Calculated properties

| crystal | symmetry | functional | remark | result |
|---|---|---|---|---|
| Zr<sub>3</sub>Pd<sub>2</sub>PtIn<sub>3</sub> | P-62m, hexagonal | DFT (r2SCAN) | - | ω<sub>p</sub> 2.54 eV; rms Fermi velocity ⟨v_F²⟩^(1/2) 3.92 ×10⁵ m/s; ρλ 30.4 ×10⁻¹⁶ Ω m²; ω<sub>p</sub>,min 0.67 eV; maximum plasma energy ħω_p 4.29 eV; product of bulk resistivity and mean free path (ρ<sub>0λ</sub>) along the optimal axis 10.6 ×10⁻¹⁶ Ω m² |
| Cd(H<sub>2</sub>PO<sub>2</sub>)<sub>2</sub> (cadmium hypophosphite) | C2/c, monoclinic | r2SCAN+rVV10 | - | stiffness matrix element C<sub>11</sub> 29.0 GPa; stiffness matrix element C<sub>12</sub> 22.3 GPa; stiffness matrix element C<sub>13</sub> 16.9 GPa; stiffness matrix element C<sub>22</sub> 49.9 GPa; stiffness matrix element C<sub>23</sub> 18.3 GPa; stiffness matrix element C<sub>33</sub> 40.4 GPa |
| AuInS2 | R-3m | DFT (r2SCAN) | - | V<sub>zz</sub> at the In nucleus 2.18 ×10²¹ V/m²; asymmetry parameter of the electric field gradient at In 0.00; magnitude of the In quadrupole coupling constant 40.7 MHz; highest nuclear quadrupole resonance frequency of indium 6.78 MHz; V<sub>zz</sub> at the S nucleus 4.25 ×10²¹ V/m²; asymmetry parameter of the electric field gradient at S 0.00 |
| AgScSe<sub>2</sub> | R3m, rhombohedral | DFT (r2SCAN) | - | 4d orbital population per Ag atom (occupied states) 9.8; barycentre of the filled part of the Ag 4d band referenced to the valence band edge E<sub>v</sub> -3.56 eV; 3d orbital population per Sc atom (occupied states) 1.6; 4p orbital population per Se atom (occupied states) 4.8; barycentre of the filled part of the Se 4p band referenced to the valence band edge E<sub>v</sub> -2.71 eV |
| PrNdH2I4 | P-6m2 | r2SCAN+rVV10 | - | electron effective mass 0.92 m_0 |
| Ba<sub>2</sub>InNbO<sub>6</sub> (barium indium niobate) | P4/mmm, tetragonal | DFT (r2SCAN) | - | average QTAIM charge of Ba 1.59 e; average QTAIM charge of In 1.96 e; average QTAIM charge of Nb 2.84 e; average QTAIM charge of O -1.33 e |
| Ba<sub>3</sub>LaZn<sub>4</sub> | P4/mmm, tetragonal | DFT (r2SCAN) | - | average QTAIM charge of Ba 1.04 e; average QTAIM charge of La 1.14 e; average QTAIM charge of Zn -1.06 e |
| Cs3GaU3S8 | R-3m | r2SCAN+rVV10 | - | minimum uranium–sulfur bond distance d<sub>min</sub> 2.70 Å; minimum gallium–sulfur bond distance d<sub>min</sub> 2.88 Å; minimum cesium–sulfur bond distance d<sub>min</sub> 3.45 Å |
| Y4Pt3Au | Pmm2 | DFT (r2SCAN) | - | interband imaginary permittivity ε″ at 0.5 eV 43; interband imaginary permittivity ε″ at 0.75 eV 44; interband imaginary permittivity ε″ at 1 eV 29; interband imaginary permittivity ε″ at 1.25 eV 26; interband imaginary permittivity ε″ at 1.5 eV 16; interband imaginary permittivity ε″ at 2 eV 8.8 |
| Hf<sub>2</sub>InGa | P4/mmm, tetragonal | DFT (r2SCAN) | - | stiffness matrix element C<sub>11</sub> 202 GPa; stiffness matrix element C<sub>12</sub> 66.8 GPa; stiffness matrix element C<sub>13</sub> 74.6 GPa; stiffness matrix element C<sub>33</sub> 182 GPa; stiffness matrix element C<sub>44</sub> 80.5 GPa; stiffness matrix element C<sub>66</sub> 29.8 GPa |
| Tl<sub>2</sub>PrPmS<sub>4</sub> | P2/m, monoclinic | r2SCAN+rVV10 | - | electron DOS mass m<sub>de</sub> 1.5 m_0; effective density of states at the conduction band edge at room temperature 4.5e+19 per cm³; energy separation to the next conduction band 0.04 eV; m<sub>h</sub>* 0.36 m_0; hole DOS effective mass 0.37 m_0; effective density of states in the valence band at room temperature 5.6e+18 per cm³ |
| AlSiTe<sub>3</sub> | P-31m, trigonal | r2SCAN+rVV10 | - | V<sub>zz</sub> at the Te nucleus 35.3 ×10²¹ V/m²; asymmetry parameter of the electric field gradient at Te 0.30 |
| Rh<sub>2</sub>Pt<sub>4</sub>Cu<sub>3</sub> | C2/m, monoclinic | DFT (r2SCAN) | - | worst-axis resistivity scaling figure of merit ρ<sub>0</sub> × λ 21.5 ×10⁻¹⁶ Ω m² |
| CaCu<sub>2</sub>Al<sub>2</sub> | P4/nmm, tetragonal | DFT (r2SCAN) | - | reflectivity at 450 nm 65 %; reflectivity at 550 nm 71 %; reflectivity at 633 nm 75 %; reflectivity at 650 nm 74 % |
| TlNdBr4 | C2/c | r2SCAN+rVV10 | - | minimum neodymium–bromine bond distance d<sub>min</sub> 2.82 Å; minimum thallium–bromine bond distance d<sub>min</sub> 3.22 Å |
| ZrCu4Si2 | P42/mnm | DFT (r2SCAN) | metallic, and in good metals electrons carry most of the heat | electronic thermal conductivity κ<sub>e</sub> at room temperature estimated using the Wiedemann-Franz law 34 W m⁻¹ K⁻¹; K/μ 2.22; longitudinal speed of sound 5.96 km/s; shear wave velocity 3.16 km/s; average sound speed v<sub>avg</sub> 3.53 km/s; Θ<sub>D</sub> 443 K; glass limit of κ<sub>lat</sub> 1.2 W m⁻¹ K⁻¹ |
| K<sub>2</sub>LiGaBi<sub>2</sub> | Ibam, orthorhombic | r2SCAN+rVV10 | - | rate of change of the band gap with pressure -24.0 meV/GPa; theoretical band-gap deformation potential dE_g/d ln V 0.50 eV; theoretical slope of the minimum direct gap vs. ln(V/V<sub>0</sub>) 0.64 eV; bulk modulus −V(∂P/∂V) 21.0 GPa |
| LaSc<sub>3</sub>Ni<sub>8</sub> | P3m1, trigonal | DFT (r2SCAN) | - | E<sub>f</sub> -0.38 eV/atom |
| Ba<sub>2</sub>TaNb<sub>4</sub>O<sub>9</sub> | P4/mmm, tetragonal | DFT (r2SCAN) | - | interband imaginary permittivity ε″ at 3 eV 7.0; interband imaginary permittivity ε″ at 5 eV 3.9 |
| VO(H<sub>2</sub>PO<sub>4</sub>)<sub>2</sub> | P4/ncc, tetragonal | r2SCAN+U | - | K/μ 1.47; longitudinal speed of sound 5.86 km/s; shear wave velocity 3.50 km/s; average sound speed v<sub>avg</sub> 3.87 km/s; Θ<sub>D</sub> 537 K; glass limit of κ<sub>lat</sub> 1.6 W m⁻¹ K⁻¹ |
| La<sub>2</sub>Pt<sub>9</sub>In | Cmmm, orthorhombic | DFT (r2SCAN) | - | Fermi-level DOS including spin-orbit effects 0.54 per eV per atom |
| Ca<sub>3</sub>Au<sub>2</sub>Ge<sub>4</sub> | C2/m, monoclinic | DFT (r2SCAN) | - | G 31.3 GPa; Young's modulus 80.3 GPa; Poisson ratio 0.28; calculated density 6.50 g/cm³; bulk modulus −V(∂P/∂V) 54.7 GPa; A^U 0.76 |
| La<sub>6</sub>Ir<sub>3</sub>Pd | P2<sub>1</sub>/m, monoclinic | DFT (r2SCAN) | - | theoretical band-gap energy 0.00 eV |
| FrIn(SeO<sub>4</sub>)<sub>2</sub> | P-3, trigonal | DFT (r2SCAN) | - | m<sub>h</sub>* (ab plane) 7.0 m_0; hole effective mass along [001] 2.9 m_0 |
| HfZrTiNiPd3As4 | Pm | DFT (r2SCAN) | - | Fermi-level DOS including spin-orbit effects 0.10 per eV per atom |
| Sc(NH<sub>3</sub>)(NH<sub>2</sub>)F<sub>2</sub> | P2<sub>1</sub>/c, monoclinic | r2SCAN+rVV10 | - | hole DOS effective mass 9.4 m_0; effective density of states in the valence band at room temperature 7.2e+20 per cm³; ΔE(VB1–VB2) 0.00 eV |
| Cs<sub>3</sub>PdAu<sub>2</sub>Br<sub>9</sub> | P-3m1, trigonal | r2SCAN+rVV10 | - | absorption cross section per particle volume (C<sub>abs</sub>/V) for a small sphere immersed in water, 400 to 700 nm 25 μm²/μm³; absorption cross section per particle volume (C<sub>abs</sub>/V) for a small sphere immersed in water, 700 to 1350 nm 31 μm²/μm³ |
| La<sub>2</sub>Pd<sub>3</sub>Si | Fmmm, orthorhombic | DFT (r2SCAN) | - | real relative permittivity (n² − k²) at 633 nm -4.3; imaginary part of the relative permittivity at 633 nm 13 |
| Ag<sub>2</sub>CrO<sub>5</sub> | C2/c, monoclinic | r2SCAN shifted to the HSE06 gap | - | refractive index at 589 nm nearly normal to the bc plane 2.64; index of refraction along b at a wavelength of 589 nm 2.68; refractive index at 6° from [001] at a wavelength of 589 nm 2.80 |
| LaRh<sub>6</sub>Sn<sub>3</sub>Si | P-6m2, hexagonal | DFT (r2SCAN) | - | V<sub>zz</sub> at the Si nucleus 0.96 ×10²¹ V/m²; asymmetry parameter of the electric field gradient at Si 0.00 |
| Ca<sub>5</sub>Cr<sub>3</sub>O<sub>13</sub> | P1, triclinic | r2SCAN+U | - | stiffness matrix element C<sub>11</sub> 140 GPa; stiffness matrix element C<sub>12</sub> 64.2 GPa; stiffness matrix element C<sub>13</sub> 66.3 GPa; stiffness matrix element C<sub>22</sub> 104 GPa; stiffness matrix element C<sub>23</sub> 36.7 GPa; stiffness matrix element C<sub>33</sub> 98.4 GPa |
| LaYAu<sub>3</sub> | Cmcm, orthorhombic | DFT (r2SCAN) | - | absorption cross section per particle volume (C<sub>abs</sub>/V) for a small sphere immersed in water, 400 to 700 nm 31 μm²/μm³; absorption cross section per particle volume (C<sub>abs</sub>/V) for a small sphere immersed in water, 700 to 1350 nm 4.9 μm²/μm³ |